DFT results

compound	symmetry	functional	result
NiMgY2O6	No. 14	r2SCAN+U	main component V_zz of the EFG tensor at Y -6.96 ×10²¹ V/m²; η_Q(Y) 0.13; main component V_zz of the EFG tensor at Mg -0.45 ×10²¹ V/m²; η_Q(Mg) 0.64; absolute value of the nuclear quadrupole coupling constant of magnesium 2.19 MHz; highest nuclear quadrupole resonance frequency of magnesium 0.614 MHz
W5Ta3	No. 229	r2SCAN meta-GGA	incompressibility 276 GPa
CaSb2O4	No. 135	r2SCAN meta-GGA	main component V_zz of the EFG tensor at Ca -3.21 ×10²¹ V/m²; η_Q(Ca) 0.43; absolute value of the nuclear quadrupole coupling constant of calcium 3.16 MHz; highest nuclear quadrupole resonance frequency of calcium 0.665 MHz; main component V_zz of the EFG tensor at Sb -38.9 ×10²¹ V/m²; η_Q(Sb) 0.10
Cs3GaTe4	Imm2	r2SCAN+rVV10	V/N 47.3 Å³/atom